First-principles data

Q: What does HSEsol give for Al<sub>4</sub>As<sub>3</sub>Sb (space group R3m)?
A: The theoretical VBM–CBM gap is 1.3 eV.

Task: estimate the DFT (PBE) result for Mg5S4Se (space group R3m).
Answer: theoretical VBM–CBM gap 2.7 eV

Q: What does DFT (PBEsol) give for BaGa<sub>2</sub>H<sub>2</sub> (space group P-3m1) (under uniaxial strain of +3% in the [0001] direction, other dimensions fixed)?
A: The theoretical VBM–CBM gap is 0.0 eV.

Q: What does B3LYP give for Ca<sub>3</sub>AsSb (space group Pmm2) ((001) in-plane biaxial strain of +2%)?
A: The theoretical VBM–CBM gap is 1.8 eV.